Calculated properties

At the PBEsol on HSE06 geometries level, the W–vacancy complex (W(Hf)–V(O)) in Hf1 O4 Zr1 (Pc) (polar orthorhombic phase, Hf and Zr in alternate (001) planes, charge -1, spin 1/2, on the O site with 1 Hf and 2 Zr at a mean 2.11 Å, about C1 symmetry, nucleus: W with 5 O at 2.02 to 2.28 Å and 1 Zr at 2.81 Å, part of the defect and with the most spin) (remark: transition-metal guests' couplings missed their lab check; this charge is never the stable one; the ground state is unsure; the orbital term is left out, and may be large; the isotropic part lacks core polarization) shows an axial hyperfine parameter b for ¹⁸³W (with A∥ = a + 2b) of -20.8 MHz.

According to HSE06, the Sr–W complex (Sr(Hf)–W(Hf)) in baddeleyite-type HfO2 (charge -2, spin 1, about C1 symmetry, nucleus: W with 7 O at 1.95 to 2.24 Å, part of the defect and with the most spin) (remark: transition-metal guests' couplings missed their lab check; the orbital term is left out, and may be large; the isotropic part lacks core polarization; in a test radical the isotropic part was over 25% off the all-electron value) has an axial hyperfine parameter b for ¹⁸³W (with A∥ = a + 2b) of 10.1 MHz.